According to r2SCAN, pyrochlore Y2Ru2O7 has a volume per atom of 11.9 Å³ per atom.
According to r²SCAN+rVV10, Pt7InSb2 (space group I4/mmm) has a density of 16.04 g/cc, a signed distance to the hull of all other phases (positive above) of 16 meV atom⁻¹, a cohesion energy of 5.48 eV per atom and a N(EF) of 0.28 per eV per atom.
At the r2SCAN level, O3-NaScO2 shows a G of 80 GPa and an elastic modulus of 194 GPa.
According to r2SCAN, Nb5Sn (space group Cmmm) has a K0 of 169 GPa.
According to HSE06, CuGa5S8 (space group P-42m) has a calculated band gap of 2.22 eV. Experiment gives CuGa5S8 (amorphous) a band gap of 2.0 eV (film, spray pyrolysis).
According to r2SCAN, TaNb12Al3 (space group Pmmm) has a formation energy from the elements of -0.19 eV per atom.
At the r²SCAN+U level, SnV3O9 (space group Cc) shows a density of 3.28 g/cc and a signed distance to the hull of all other phases (positive above) of 38 meV atom⁻¹.
According to a calculation of effective masses (r²SCAN on HSE06's structure, without spin-orbit coupling), HgGa4Sb4Te (space group R3m) has an electron DOS mass of 0.02 mₑ, a hole density-of-states effective mass of 0.77 mₑ, an average hole effective mass of 0.32 mₑ, a minimum interband spacing to the next-higher band over near-edge electron states of 0.31 eV, a m*e along the lightest axis of 0.02 mₑ and a m*e along the heaviest axis of 0.03 mₑ.
At the MPB, on r²SCAN with the gap of HSE06 level, KTaO3 (space group Pm-3m) shows a min. pitch of two adjacent waveguides operating at 450 nm of 669 nm.
According to r2SCAN, TiMo2B2 (space group P4/mbm) has a formation energy from the elements of -0.68 eV per atom.
At the r²SCAN+rVV10 level, BaCdBi2 (space group I4/mmm) shows a density of 8.29 g/cc, a signed distance to the hull of all other phases (positive above) of -16 meV atom⁻¹, a cohesion energy of 2.83 eV per atom and a N(EF) of 0.16 per eV per atom. In the lab, BaCdBi2 (I4/mmm) shows a density of 8.27 g/cm³ (SrZnBi2 type, single crystal, X-ray density, X-ray diffraction).
At the r2SCAN level, NaGd2Se3 (space group Immm) shows a formation energy from the elements of -1.97 eV per atom.
At the r²SCAN+rVV10 level, LiSr2AlGe2 (space group Ibam) shows a volume per atom of 24.0 Å³ per atom.
According to r2SCAN, ilmenite-type CdGeO3 has a density of 6.83 g/cc, a signed distance to the hull of all other phases (positive above) of 12 meV atom⁻¹ and a cohesion energy of 4.33 eV per atom. In experiments on CdGeO3 (diopside type, C2/c), the density is 5.7 g/cm³ (direct density measurement).
According to r2SCAN, MgHfAl4 (space group F-43m) has a formation energy from the elements of -0.20 eV per atom.
At the linear response in r²SCAN level, AlTiN2 (space group R-3m) shows a λe-ph of 0.49.
According to r2SCAN, Hg2Nb2O7 (space group Fd-3m) has a volume per atom of 13.1 Å³ per atom.
According to r²SCAN, for the best-conducting or the mean polarisation, ScHf2N3 (space group P-3m1) has a lowest plasmon energy ħω_p (highest-conductivity or averaged polarization) of 2.81 eV.
According to r²SCAN+rVV10, the BaAu5 (11-20) surface (space group P6/mmm) has a surface formation energy of 1.03 J/m^2.
At the r2SCAN level, the (10-1) surface of La2IrAu (space group P21/m) shows a surface formation energy of 0.86 J/m^2.
At the r²SCAN+rVV10 level, CuHg2AlTe4 (space group Pmn21) shows a G of 18 GPa and an elastic modulus of 49 GPa.
At the HSE06 level, Mg2ZnS3 (space group Cc) shows a HSE06 BTE lattice thermal conductivity κL in the best-conducting direction at 300 K of 13.92 W/m-K.
At the PBEsol level, NbCoSi (space group Pnma) shows an electron-phonon resistivity at 300 K of 52.4 μΩ cm.
At the r2SCAN level, the ordered Ge0.75Si0.25O2 (01-11) surface (space group P3221) shows a surface formation energy of 1.59 J/m^2.
At the r²SCAN+U level, Na4Cu3FeO8 (space group P2/m) shows a volume per atom of 10.9 Å³ per atom.
At the r²SCAN with the coupling to phonons level, Sc4SiSe3 (space group I4/mmm) shows a Sommerfeld constant from r2SCAN with any spin-orbit coupling correction included of 9.90 mJ/(mol K²).
According to the Boltzmann equation for a metal (r²SCAN, scaled by Ziman's formula, with PBEsol's spin-orbit correction), La10Sn4O3 (space group I4/mmm) has an electrical resistivity due to phonon scattering at 77 K in the Ziman approximation, using r2SCAN with any correction for spin-orbit interaction of 17.66 μΩ cm.
According to r²SCAN+rVV10, zinc-blende GaN (space group F-43m) has a density of 6.15 g/cc, a signed distance to the hull of all other phases (positive above) of 7 meV atom⁻¹ and a cohesion energy of 4.62 eV per atom. When it is measured, the density is 6.095 g/cm³ (zincblende). When GaN (P63mc) is measured, the cohesive energy is 4.438 eV per atom (298 K).
According to HSE06, Cu2HgSiTe2Se2 (space group Fmm2) (temperature: 300) has a lattice thermal cond. κ_latt ∥ c (T = 300 K, HSE06, Boltzmann eq.) of 0.83 W/m-K.
At the r2SCAN level, V4Zn5 (space group I4/mmm) shows a density of 7.11 g/cc, a signed distance to the hull of all other phases (positive above) of 17 meV atom⁻¹, a cohesion energy of 2.96 eV per atom and a N(EF) of 0.55 per eV per atom.
At the r2SCAN level, HfTi2N2 (space group R-3m) shows a density of 8.28 g/cc, a signed distance to the hull of all other phases (positive above) of 63 meV atom⁻¹, a cohesion energy of 6.67 eV per atom and a N(EF) of 0.32 per eV per atom.
At the r2SCAN level, La2GeCl2 (space group P-3m1) shows a density of 4.59 g/cc, a signed distance to the hull of all other phases (positive above) of -15 meV atom⁻¹ and a cohesion energy of 4.85 eV per atom.